{"compound": "an As vacancy with added H near the interface of Al2O3 on Ga-terminated GaAs(001)", "system": "1.7 Å into the GaAs from interface 1, the upper cation-terminated (001) face of GaAs against Al2O3", "method": "HSE06", "remark": "one site in one model; the passivant doesn't stay bonded at the defect; its depth differs with its charge; this method missed its lab check", "isotropic part of the 69Ga hyperfine tensor at the atom with the largest spin, charge state +1 [MHz]": 797.4}
{"compound": "arsenic vacancy near the interface between HfO2 and Ga-terminated GaAs(001)", "system": "7.6 Å into the GaAs from interface 1, the upper cation-terminated (001) face of GaAs against HfO2, at a site bonded to 4 Ga", "method": "HSE06", "remark": "one site in one model; this method missed its lab check", "isotropic part of the 69Ga hyperfine tensor at the atom with the largest spin, charge state +2 [MHz]": 187.9}
{"compound": "nitrogen-vacancy–chlorine complex near the interface of SiO2-capped polar GaN", "system": "1.3 Å into the GaN from interface 1, the Ga face, (0001), of GaN against SiO2", "method": "HSE06", "remark": "one site in one model; this method missed its lab check", "isotropic part of the 69Ga hyperfine tensor at the atom with the largest spin, charge state +1 [MHz]": 5117.4}
{"compound": "interstitial Ga near the interface of amorphous SiO2 on amorphous InGaZnO4 (model 2)", "system": "2.3 Å into the amorphous SiO2 from interface 2, bonded to 4 O at charge +3, bonded to 1 O at charge +1", "method": "HSE06", "remark": "one site in one model; its depth differs with its charge; this method missed its lab check", "isotropic part of the 69Ga hyperfine tensor at the atom with the largest spin, charge state +2 [MHz]": 6110.0}
{"compound": "H_i near the interface of Al0.5Ga0.5N grown pseudomorphically on GaN(0001)", "system": "6.3 Å into the Al0.5Ga0.5N from interface 1, the Ga face, (0001), of GaN against Al0.5Ga0.5N, bonded to 1 Ga + 1 N at charge +1, bonded to 2 Al + 1 Ga at charge -1", "method": "HSE06", "remark": "one site in one model; the H stays a proton, with its electrons on the stack's own atoms; this method missed its lab check", "isotropic part of the 69Ga hyperfine tensor at the atom with the largest spin, charge state 0 [MHz]": 2144.9}